{"formula": "Br3 Cl3 Ti2", "sg": "#189", "case": "neutral Vac_Br, 24-atom cell, μi = μi(pure element)", "xc": "PET-OMat-S+D3(BJ) (machine-learned potential)", "formation energy E_f [eV]": 2.91}
{"formula": "Hf3 N2 Sn1", "sg": "#194", "case": "neutral Vac_Hf (6-fold site), 36-atom cell, μi = μi(pure element)", "xc": "PBEsol", "formation energy E_f [eV]": 3.11}
{"formula": "Ga3 In3 N8 Sc2", "sg": "#8", "case": "neutral Vac_N (site 8 of 8), 32-atom cell, μi = μi(pure element)", "xc": "PBEsol", "formation energy E_f [eV]": 2.50}
{"formula": "Br1 I2 P1 Zn3", "sg": "#6", "case": "neutral Vac_I (2-fold site), 28-atom cell, μi = μi(pure element)", "xc": "SOGGA11", "remark": "doubtful: it includes the strain energy of another functional's geometry", "formation energy E_f [eV]": 1.75}
{"formula": "CaLaNi4In2", "sg": "Pmm2", "case": "neutral La-on-In antisite (site 1 of 2), 32-atom cell, from the pure elements", "xc": "HSE06", "remark": "doubtful: it includes the strain energy of another functional's geometry", "formation energy E_f [eV]": 1.16}
{"formula": "Mg1 Pd4 Sc2 Sn1", "sg": "#166", "case": "neutral Sc_Pd (next to 3 Mg, 6 Pd, 4 Sc and 1 Sn), 32-atom cell, μi = μi(pure element)", "xc": "PET-OMat-S (machine-learned potential)", "formation energy E_f [eV]": 1.47}
{"formula": "Cr2 Ga1 Se4", "sg": "#227", "case": "neutral Vac_Ga, 28-atom cell, μi = μi(pure element)", "xc": "MACE-MPA-0 (machine-learned potential)", "formation energy E_f [eV]": 0.41}
{"formula": "As1 La1 S1", "sg": "#62", "case": "neutral Vac_La, 48-atom cell, μi = μi(pure element)", "xc": "HSE06", "remark": "doubtful: it includes the strain energy of another functional's geometry", "formation energy E_f [eV]": 8.29}
{"formula": "Ge4 Se1 Sn2 Te5", "sg": "#6", "case": "neutral Snᵢ, 48-atom cell, μi = μi(pure element)", "xc": "SCAN", "remark": "doubtful: it includes the strain energy of another functional's geometry", "formation energy E_f [eV]": 0.82}
{"formula": "CaP4", "sg": "P21/c", "case": "neutral P vacancy (4-fold site), 30-atom cell, Ca-rich", "xc": "HSE06", "formation energy E_f [eV]": 1.03}
{"formula": "Al2S2Se", "sg": "I41md", "case": "neutral Se vacancy, 40-atom cell, from the pure elements", "xc": "LDA", "remark": "doubtful: it includes the strain energy of another functional's geometry", "formation energy E_f [eV]": 2.94}
{"formula": "C1 Si4 Sn1", "sg": "#44", "case": "neutral Si_C, 30-atom cell, μi = μi(pure element)", "xc": "PBEsol", "formation energy E_f [eV]": -1.51}
{"formula": "Ag1 Ca4 Mg1", "sg": "#123", "case": "neutral Agᵢ, 24-atom cell, μi = μi(pure element)", "xc": "LDA", "remark": "doubtful: it includes the strain energy of another functional's geometry", "formation energy E_f [eV]": -0.16}
{"formula": "Ni3 Se4 V1", "sg": "#215", "case": "neutral Nᵢ, 32-atom cell, μi = μi(pure element)", "xc": "HSE06", "remark": "doubtful: it includes the strain energy of another functional's geometry", "formation energy E_f [eV]": 0.02}
{"formula": "S1 Te1 Zn2", "sg": "#8", "case": "neutral Vac_S (site 1 of 3), 36-atom cell, μi = μi(pure element)", "xc": "LDA", "remark": "doubtful: it includes the strain energy of another functional's geometry", "formation energy E_f [eV]": 4.20}
{"formula": "Ge2 Si3", "sg": "#119", "case": "neutral Siᵢ, 30-atom supercell, Ge-rich conditions", "xc": "TPSS", "remark": "doubtful: it includes the strain energy of another functional's geometry", "formation energy E_f [eV]": 3.54}
{"formula": "Bi1 Ti3", "sg": "#5", "case": "neutral Vac_Bi, 32-atom supercell, Ti-rich conditions", "xc": "PET-OMAD-S (machine-learned potential)", "formation energy E_f [eV]": 1.92}
{"formula": "Al2 Pd3 Y1", "sg": "#194", "case": "neutral Vac_Al, 36-atom cell, μi = μi(pure element)", "xc": "PBEsol", "remark": "doubtful", "formation energy E_f [eV]": 2.50}
{"formula": "Ge4 Zr5", "sg": "#193", "case": "neutral Hᵢ, 36-atom supercell, Zr-rich conditions", "xc": "r2SCAN", "formation energy E_f [eV]": 0.01}
{"formula": "Ca3Y3AgS8", "sg": "R-3m", "case": "neutral Ag interstitial, 30-atom cell, from the pure elements", "xc": "r2SCAN", "formation energy E_f [eV]": 0.08}
{"formula": "Cd1 Pb1 Sn2 Te4", "sg": "#10", "case": "neutral Vac_Sn (site 1 of 2), 32-atom cell, μi = μi(pure element)", "xc": "PBEsol", "remark": "doubtful", "formation energy E_f [eV]": 0.97}
{"formula": "Hf2 Rh1 Ru1", "sg": "#225", "case": "neutral Vac_Ru, 32-atom cell, μi = μi(pure element)", "xc": "PET-MAD-S 1.6 (machine-learned potential)", "formation energy E_f [eV]": 2.49}
{"formula": "Ga5 In1 P6", "sg": "#115", "case": "neutral Cuᵢ, 24-atom cell, μi = μi(pure element)", "xc": "GAM", "remark": "doubtful: it includes the strain energy of another functional's geometry", "formation energy E_f [eV]": 2.45}
{"formula": "As1 P1 Sc2", "sg": "#166", "case": "neutral Vac_As, 28-atom cell, μi = μi(pure element)", "xc": "r2SCAN+D3(BJ)", "formation energy E_f [eV]": 3.38}